DFT results

SevenNet-0 (machine-learned potential) predicts that tetragonal Ge2 In2 La2 O1 [I4/mmm] has a formation enthalpy of -0.9 eV atom⁻¹.